| Formula | Symmetry | Case | Functional | Average DOS within approximately ±0.2 eV of the Fermi level [states/eV per atom] |
|---|---|---|---|---|
| Ti4N5 | I4/m | (100) surface, 9.9 Å film | optB88-vdW | 0.195 |
| Mo2C (dimolybdenum carbide) | No. 58 | (010) slab, 13.0 Å slab | BEEF-vdW | 0.674 |